W2Ni6SiGe3 (I4mm) was studied in PBEsol, where its near-Fermi-level density of states (DOS, window half-width ≈ 0.4 eV) equals 0.610 states/eV per atom.